Relaxed structures from a DFT study of Mg on Al's site at the Sb core of the 30° Shockley partial in AlSb (F-43m)

They can include metastable forms and reference structures, such as a clean host or a free molecule. Learned potentials proposed many of the starting structures, and made any amorphous part.

The defect in the dipole's cell (Al287MgSb288, charge +1), relaxed in r2SCAN:
576
Lattice="23.3494 -21.4254 1.0394 22.1577 21.4254 -0.9375 0 0 17.4789" pbc="T T T"
Sb 13.61 10.262 -0.408
Al 16.151 11.134 -0.269
Al 31.294 11.141 -0.329
Sb 18.724 6.683 -0.217
Sb 26.307 6.669 -0.181
Al 21.251 7.561 -0.182
Al 28.823 7.555 -0.238
Sb 21.225 10.239 -0.198
Sb 28.789 10.226 -0.244
Al 23.75 11.122 -0.192
Sb 16.182 13.818 -0.24
Sb 23.753 13.8 -0.154
Al 18.72 14.698 -0.165
Al 26.272 14.69 -0.186
Al 18.781 4.004 -0.143
Al 26.381 3.996 -0.118
Sb 18.792 17.378 -0.068
Sb 26.301 17.366 -0.102
Al 16.564 0.432 0.022
Al 23.998 0.433 0.043
Al 21.33 18.283 -0.046
Sb 14.139 -0.504 0.11
Al 14.15 -3.152 0.294
Al 29.272 -3.117 0.255
Sb 31.911 -7.555 0.42
Sb 34.463 -3.909 0.416
Al 11.688 -6.856 0.506
Al 34.443 -6.614 0.522
Sb 11.717 -4.231 0.519
Sb 9.137 -7.631 0.643
Al 6.648 -3.142 0.772
Al 37.021 -3.07 0.907
Sb 6.68 -0.45 0.917
Al 4.239 0.491 1.035
Sb 44.9 -0.46 1.165
Al 42.401 0.448 1.238
Sb 4.607 3.145 1.313
Sb 37.196 -0.411 1.379
Al 7.184 4.007 1.391
Sb 7.24 6.691 1.491
Al 37.579 4.079 1.618
Sb 37.623 6.739 1.665
Al 9.79 7.557 1.695
Sb 12.393 3.186 1.755
Sb 35.074 3.252 1.814
Al 32.587 7.619 1.809
Sb 32.568 10.278 1.833
Al 12.341 11.174 1.757
Al 14.922 4.028 1.927
Sb 14.918 6.707 1.858
Sb 30.093 6.678 1.94
Sb 17.431 10.259 1.929
Al 27.525 11.109 1.949
Sb 10.435 -0.671 2.035
Al 30.159 4.003 2.007
Sb 22.518 6.669 2.012
Al 17.447 7.58 1.954
Al 25.039 7.553 2.004
Sb 25.006 10.227 1.99
Al 19.962 11.134 1.985
Sb 19.978 13.813 2.024
Sb 27.513 13.779 1.983
Al 22.505 14.7 2.041
Sb 32.743 -0.455 2.12
Sb 20.064 3.111 2.064
Sb 27.652 3.108 2.071
Al 22.586 3.994 2.08
Sb 22.562 17.378 2.136
Al 25.086 18.284 2.109
Sb 25.304 -0.458 2.221
Al 20.219 0.439 2.246
Al 27.814 0.435 2.182
Sb 17.712 -0.447 2.297
Mg 12.894 0.529 2.331
Sb 20.402 -18.297 2.397
Al 22.922 -17.388 2.354
Sb 22.996 -14.713 2.445
Sb 22.929 -4.012 2.379
Al 17.867 -3.119 2.411
Al 25.451 -3.129 2.383
Al 17.976 -13.806 2.511
Al 25.526 -13.822 2.451
Sb 17.982 -11.137 2.541
Sb 25.55 -11.144 2.485
Al 28.083 -10.259 2.53
Al 20.498 -10.247 2.489
Sb 20.473 -7.573 2.472
Sb 28.074 -7.58 2.501
Al 22.993 -6.687 2.453
Sb 15.366 -4.026 2.512
Sb 30.565 -4.009 2.481
Al 33.09 -3.078 2.533
Al 15.421 -6.697 2.558
Al 30.606 -6.686 2.581
Al 10.378 -3.265 2.618
Al 35.054 0.714 2.63
Sb 33.162 -11.17 2.686
Al 12.937 -10.286 2.681
Sb 12.922 -7.626 2.716
Sb 35.714 -7.553 2.737
Al 7.866 -6.764 2.841
Sb 7.875 -4.108 2.906
Al 38.261 -6.703 2.975
Al 8.166 0.423 2.987
Sb 38.324 -4.02 3.07
Al 40.884 -3.145 3.162
Sb 3.08 -0.458 3.234
Al 0.589 0.459 3.302
Sb 41.151 -0.475 3.403
Al 38.652 0.399 3.518
Sb 8.501 3.065 3.553
Sb 38.804 3.099 3.757
Al 11.078 3.933 3.902
Sb 11.061 6.637 3.921
Al 36.368 7.61 3.868
Al 33.871 4.177 4.009
Sb 33.83 6.815 4.001
Al 13.602 7.554 4.02
Sb 13.608 10.252 3.967
Al 31.308 11.138 4.039
Al 28.83 7.566 4.128
Sb 28.794 10.238 4.124
Al 16.146 11.136 4.103
Sb 16.17 13.823 4.135
Sb 16.225 3.097 4.154
Sb 31.427 3.104 4.179
Al 18.76 3.987 4.225
Al 26.382 3.997 4.248
Sb 18.714 6.67 4.153
Sb 26.315 6.671 4.186
Al 21.243 7.554 4.19
Sb 21.225 10.235 4.172
Al 23.75 11.123 4.179
Sb 23.763 13.803 4.215
Al 18.709 14.698 4.211
Al 26.285 14.695 4.184
Al 31.523 0.408 4.33
Sb 23.87 3.108 4.273
Sb 18.771 17.378 4.315
Sb 26.34 17.376 4.266
Al 21.307 18.281 4.331
Sb 21.534 -0.453 4.417
Sb 29.021 -0.46 4.412
Al 24.037 0.436 4.395
Sb 24.166 -18.288 4.536
Al 26.705 -17.384 4.545
Al 16.39 0.423 4.478
Al 19.146 -17.399 4.595
Sb 26.784 -14.707 4.64
Al 21.736 -13.821 4.636
Sb 24.261 -7.578 4.646
Sb 19.148 -4.018 4.59
Sb 26.731 -4.021 4.59
Al 21.658 -3.125 4.556
Al 29.257 -3.123 4.632
Sb 19.218 -14.72 4.68
Al 29.327 -13.823 4.705
Sb 21.754 -11.143 4.671
Sb 29.361 -11.139 4.727
Al 16.723 -10.256 4.736
Al 24.279 -10.254 4.666
Sb 16.699 -7.588 4.726
Al 19.209 -6.69 4.659
Al 26.79 -6.696 4.672
Al 14.117 -3.163 4.725
Sb 13.91 -0.536 4.673
Sb 14.216 -11.161 4.834
Al 31.9 -10.246 4.847
Sb 31.916 -7.551 4.789
Sb 34.483 -3.906 4.78
Al 11.625 -6.69 4.882
Al 34.45 -6.613 4.888
Sb 11.59 -4.001 4.887
Sb 9.129 -7.622 5.011
Al 6.71 -3.159 5.134
Sb 6.969 -0.476 5.238
Al 35.113 0.714 5.245
Al 37.063 -3.102 5.258
Al 4.449 0.456 5.375
Sb 44.819 -0.461 5.562
Al 42.321 0.45 5.645
Sb 37.43 -0.478 5.728
Sb 4.641 3.129 5.674
Al 7.205 4 5.726
Sb 7.248 6.685 5.849
Al 37.605 4.081 5.956
Sb 37.632 6.74 6.034
Sb 35.116 3.23 6.14
Al 9.791 7.564 6.064
Al 12.341 11.175 6.127
Sb 12.393 3.028 6.193
Sb 14.89 6.658 6.233
Al 32.58 7.627 6.212
Sb 32.565 10.283 6.217
Al 14.932 3.967 6.315
Al 30.148 4.008 6.344
Sb 30.087 6.682 6.309
Al 17.427 7.552 6.322
Sb 17.421 10.236 6.295
Al 27.528 11.11 6.32
Sb 20.072 3.113 6.426
Sb 27.643 3.108 6.44
Al 22.593 3.997 6.446
Sb 22.523 6.672 6.38
Al 25.044 7.554 6.37
Sb 25.009 10.229 6.359
Al 19.954 11.12 6.353
Sb 19.978 13.801 6.389
Sb 27.516 13.781 6.358
Al 22.505 14.695 6.406
Sb 32.96 -0.395 6.475
Sb 22.567 17.375 6.494
Al 25.092 18.286 6.465
Sb 17.783 -0.459 6.609
Sb 25.271 -0.461 6.611
Al 20.273 0.444 6.587
Al 27.771 0.435 6.582
Al 22.909 -17.387 6.727
Sb 20.385 -18.297 6.771
Sb 22.991 -14.711 6.815
Al 25.519 -13.813 6.822
Sb 20.471 -7.574 6.848
Al 22.991 -6.689 6.826
Sb 22.926 -4.015 6.755
Sb 30.59 -3.987 6.844
Al 17.883 -3.131 6.77
Al 25.446 -3.131 6.756
Al 12.704 0.412 6.844
Al 17.982 -13.803 6.878
Sb 17.982 -11.134 6.915
Sb 25.551 -11.136 6.854
Al 28.086 -10.251 6.902
Al 20.498 -10.247 6.862
Sb 28.084 -7.57 6.87
Al 15.436 -6.735 6.926
Al 30.618 -6.67 6.949
Sb 15.395 -4.074 6.876
Al 33.122 -3.045 6.89
Al 12.936 -10.293 7.017
Sb 12.925 -7.635 7.01
Sb 33.162 -11.167 7.057
Sb 35.709 -7.551 7.111
Al 7.87 -6.765 7.219
Al 10.384 -3.28 7.192
Sb 7.869 -4.105 7.312
Al 38.255 -6.699 7.357
Sb 38.305 -4.015 7.468
Al 40.862 -3.135 7.546
Sb 3.123 -0.453 7.527
Al 8.014 0.479 7.549
Al 0.627 0.461 7.618
Sb 10.385 -0.663 7.82
Sb 41.056 -0.457 7.826
Sb 8.463 3.112 7.943
Al 38.548 0.471 7.976
Sb 38.785 3.146 8.141
Al 36.364 7.615 8.235
Al 11.062 3.919 8.303
Sb 11.062 6.623 8.28
Sb 13.607 10.248 8.334
Al 33.869 4.056 8.353
Sb 33.855 6.726 8.36
Al 13.6 7.55 8.39
Al 31.295 11.14 8.411
Sb 16.269 3.109 8.535
Sb 31.392 3.133 8.538
Sb 18.723 6.682 8.521
Al 28.823 7.555 8.502
Sb 21.225 10.238 8.542
Sb 28.789 10.227 8.496
Al 16.148 11.126 8.471
Al 23.75 11.122 8.548
Sb 16.179 13.812 8.5
Al 31.608 0.471 8.617
Sb 23.867 3.107 8.645
Al 18.792 4.006 8.595
Al 26.382 3.997 8.621
Sb 26.307 6.67 8.558
Al 21.251 7.561 8.558
Sb 23.754 13.8 8.586
Al 18.717 14.695 8.575
Al 26.273 14.69 8.554
Sb 26.301 17.366 8.639
Sb 29.1 -0.449 8.744
Sb 18.79 17.375 8.672
Al 21.328 18.282 8.695
Sb 21.501 -0.453 8.807
Al 24.009 0.434 8.783
Al 16.579 0.451 8.794
Sb 24.175 -18.288 8.895
Al 26.715 -17.387 8.9
Al 21.652 -3.126 8.929
Sb 14.127 -0.492 8.927
Al 19.144 -17.394 8.973
Sb 26.786 -14.71 9
Al 21.735 -13.82 9.008
Sb 21.759 -11.144 9.041
Al 24.283 -10.252 9.036
Sb 24.269 -7.576 9.014
Al 19.201 -6.691 9.033
Al 26.797 -6.689 9.039
Sb 19.14 -4.017 8.968
Sb 26.744 -4.013 8.956
Al 29.272 -3.115 8.993
Sb 19.217 -14.717 9.052
Al 29.33 -13.835 9.067
Sb 29.361 -11.148 9.095
Al 16.714 -10.266 9.112
Sb 16.691 -7.598 9.112
Al 14.15 -3.175 9.057
Sb 14.194 -11.142 9.204
Al 31.897 -10.249 9.217
Sb 31.909 -7.555 9.161
Al 11.689 -6.867 9.245
Sb 34.462 -3.91 9.155
Al 34.442 -6.615 9.262
Sb 11.714 -4.238 9.253
Sb 9.137 -7.631 9.382
Al 6.649 -3.148 9.508
Al 37.02 -3.07 9.647
Sb 6.702 -0.455 9.666
Al 4.253 0.487 9.78
Sb 44.898 -0.462 9.905
Al 42.399 0.448 9.977
Sb 37.194 -0.411 10.119
Sb 4.611 3.144 10.053
Al 7.184 4.011 10.125
Sb 7.238 6.692 10.229
Al 37.578 4.078 10.358
Sb 37.623 6.738 10.404
Al 9.792 7.546 10.433
Al 32.587 7.62 10.548
Al 12.341 11.169 10.495
Sb 12.434 3.072 10.555
Sb 35.074 3.251 10.554
Sb 14.905 6.679 10.601
Sb 32.569 10.279 10.573
Sb 10.438 -0.671 10.745
Al 14.963 3.998 10.685
Al 30.16 4.004 10.746
Sb 30.094 6.679 10.679
Al 17.44 7.564 10.694
Al 25.043 7.557 10.743
Sb 17.425 10.245 10.669
Sb 25.01 10.231 10.73
Al 19.957 11.127 10.724
Al 27.529 11.115 10.688
Sb 27.522 13.787 10.722
Sb 20.072 3.114 10.804
Sb 27.653 3.109 10.81
Al 22.594 3.998 10.819
Sb 22.522 6.673 10.752
Sb 19.976 13.808 10.763
Al 22.504 14.697 10.78
Al 25.086 18.283 10.85
Sb 32.742 -0.454 10.859
Al 27.821 0.437 10.922
Sb 22.561 17.376 10.875
Sb 17.737 -0.45 11.04
Sb 25.314 -0.458 10.96
Al 12.823 0.449 11.021
Al 20.242 0.444 10.988
Sb 20.401 -18.298 11.136
Al 22.921 -17.388 11.093
Sb 22.936 -4.015 11.119
Al 25.457 -3.129 11.123
Sb 22.994 -14.713 11.184
Al 25.523 -13.821 11.189
Sb 25.548 -11.144 11.223
Al 20.5 -10.251 11.229
Sb 20.479 -7.578 11.212
Sb 28.073 -7.579 11.239
Al 22.998 -6.689 11.192
Sb 30.563 -4.006 11.219
Al 17.881 -3.124 11.152
Al 17.977 -13.812 11.251
Sb 17.986 -11.145 11.282
Al 28.081 -10.258 11.268
Al 15.426 -6.71 11.301
Al 30.603 -6.682 11.319
Sb 15.381 -4.036 11.258
Al 33.09 -3.077 11.272
Sb 33.163 -11.179 11.424
Al 12.938 -10.289 11.421
Al 10.407 -3.284 11.367
Al 35.053 0.714 11.37
Sb 12.924 -7.628 11.457
Sb 35.713 -7.556 11.476
Al 7.876 -6.754 11.581
Sb 7.888 -4.09 11.645
Al 38.261 -6.705 11.714
Al 8.162 0.458 11.74
Sb 38.323 -4.022 11.809
Al 40.883 -3.147 11.901
Sb 3.081 -0.459 11.973
Al 0.59 0.46 12.039
Sb 41.149 -0.476 12.141
Al 38.65 0.399 12.257
Sb 8.501 3.086 12.296
Sb 38.803 3.098 12.496
Sb 11.07 6.617 12.648
Al 36.368 7.609 12.608
Al 11.084 3.908 12.682
Al 33.871 4.177 12.748
Sb 33.83 6.815 12.741
Sb 13.608 10.248 12.705
Al 13.604 7.55 12.764
Al 16.146 11.133 12.842
Al 31.31 11.142 12.778
Sb 16.25 3.111 12.914
Sb 31.427 3.105 12.919
Sb 18.718 6.675 12.894
Sb 26.317 6.674 12.925
Al 21.247 7.559 12.929
Al 28.832 7.569 12.868
Sb 21.227 10.238 12.911
Sb 28.797 10.241 12.863
Al 23.752 11.126 12.918
Sb 16.17 13.82 12.874
Al 18.709 14.697 12.949
Al 26.289 14.698 12.923
Sb 23.874 3.11 13.013
Al 18.784 3.996 12.972
Al 26.385 3.999 12.988
Sb 23.766 13.805 12.954
Sb 26.345 17.379 13.005
Al 24.051 0.439 13.134
Al 31.524 0.409 13.071
Sb 18.771 17.377 13.053
Al 21.307 18.28 13.07
Sb 21.552 -0.454 13.153
Sb 29.023 -0.459 13.154
Al 16.403 0.444 13.191
Sb 24.165 -18.288 13.274
Al 19.145 -17.4 13.335
Al 26.704 -17.383 13.284
Sb 19.156 -4.022 13.331
Sb 26.733 -4.021 13.331
Al 21.665 -3.127 13.294
Sb 13.872 -0.464 13.319
Sb 19.219 -14.722 13.422
Sb 26.781 -14.706 13.378
Al 21.736 -13.821 13.376
Al 29.322 -13.821 13.443
Sb 21.755 -11.144 13.412
Al 24.28 -10.255 13.406
Sb 24.263 -7.578 13.387
Al 19.215 -6.694 13.398
Al 26.791 -6.696 13.412
Al 14.102 -3.135 13.43
Al 29.258 -3.121 13.372
Sb 29.359 -11.137 13.464
Al 16.726 -10.263 13.475
Sb 16.706 -7.597 13.464
Sb 31.914 -7.547 13.524
Sb 34.482 -3.905 13.518
Sb 14.217 -11.162 13.574
Al 31.897 -10.24 13.577
Al 11.63 -6.69 13.624
Al 34.45 -6.611 13.625
Sb 11.592 -3.996 13.643
Sb 9.132 -7.616 13.752
Al 6.716 -3.152 13.878
Al 37.063 -3.102 13.996
Sb 6.976 -0.468 13.983
Al 35.113 0.715 13.985
Al 4.45 0.458 14.111
Sb 44.817 -0.462 14.298
Al 42.32 0.45 14.383
Sb 4.638 3.131 14.412
Sb 37.43 -0.477 14.467
Al 7.197 4.007 14.479
Sb 7.246 6.693 14.584
Al 37.605 4.081 14.696
Sb 37.632 6.741 14.774
Al 9.787 7.579 14.781
Sb 35.116 3.231 14.88
Al 12.342 11.18 14.862
Sb 12.389 3.044 14.956
Sb 14.892 6.662 14.976
Sb 30.087 6.683 15.048
Al 32.58 7.628 14.951
Sb 17.422 10.238 15.035
Sb 32.566 10.285 14.956
Al 14.934 3.972 15.07
Al 30.149 4.008 15.084
Sb 22.526 6.674 15.119
Al 17.429 7.554 15.064
Al 25.046 7.556 15.109
Sb 25.01 10.23 15.098
Al 19.955 11.122 15.092
Al 27.529 11.111 15.059
Sb 19.978 13.802 15.128
Sb 27.517 13.782 15.098
Al 22.506 14.696 15.145
Sb 32.96 -0.395 15.216
Sb 20.079 3.116 15.173
Sb 27.644 3.109 15.18
Al 22.598 3.999 15.188
Sb 22.568 17.375 15.233
Al 25.093 18.287 15.203
Sb 17.788 -0.456 15.322
Al 20.276 0.445 15.308
Al 27.772 0.436 15.324
Sb 25.272 -0.46 15.353
Sb 20.385 -18.297 15.511
Al 22.909 -17.387 15.466
Sb 22.927 -4.015 15.497
Al 17.879 -3.128 15.5
Al 25.447 -3.131 15.497
Sb 22.991 -14.711 15.555
Al 17.982 -13.803 15.619
Al 25.519 -13.813 15.562
Sb 25.551 -11.136 15.594
Al 28.086 -10.25 15.641
Al 20.499 -10.247 15.602
Sb 20.472 -7.574 15.589
Sb 28.084 -7.57 15.61
Al 15.434 -6.721 15.646
Al 22.992 -6.689 15.567
Sb 15.386 -4.056 15.586
Sb 30.59 -3.987 15.584
Al 33.122 -3.044 15.63
Al 12.675 0.418 15.575
Sb 17.983 -11.134 15.657
Al 30.619 -6.67 15.687
Sb 33.161 -11.155 15.782
Al 12.937 -10.29 15.756
Sb 12.927 -7.631 15.752
Sb 35.71 -7.548 15.848
Al 10.378 -3.265 15.948
Al 7.87 -6.762 15.961
Al 38.256 -6.697 16.095
Sb 7.868 -4.104 16.054
Sb 38.305 -4.014 16.207
Al 40.863 -3.135 16.285
Sb 3.117 -0.452 16.26
Al 8.017 0.49 16.297
Al 0.623 0.462 16.353
Sb 10.373 -0.661 16.588
Sb 41.057 -0.457 16.566
Al 38.549 0.472 16.716
Sb 8.464 3.127 16.683
Sb 38.785 3.146 16.881
Al 11.05 3.995 17.04
Sb 11.05 6.68 16.995
Al 36.364 7.616 16.974
Al 33.869 4.056 17.093
Sb 33.855 6.727 17.1
Al 13.601 7.567 17.13
Sb 16.262 3.103 17.282
Sb 31.392 3.133 17.277
Al 31.607 0.471 17.358
Sb 23.866 3.106 17.387
Sb 21.487 -0.451 17.542
Sb 29.099 -0.45 17.487
Sb 24.174 -18.287 17.634
Al 26.714 -17.385 17.641
Al 19.144 -17.393 17.713
Sb 26.788 -14.709 17.739
Al 21.736 -13.819 17.749
Sb 19.13 -4.011 17.704
Sb 26.743 -4.013 17.697
Al 21.643 -3.123 17.666
Sb 19.217 -14.716 17.793
Al 29.333 -13.834 17.809
Sb 21.759 -11.142 17.782
Sb 29.362 -11.147 17.834
Al 16.711 -10.254 17.848
Al 24.283 -10.252 17.777
Sb 16.682 -7.583 17.842
Sb 24.269 -7.575 17.756
Al 19.196 -6.686 17.77
Al 26.797 -6.69 17.78
Sb 14.194 -11.14 17.943
Al 31.899 -10.25 17.953
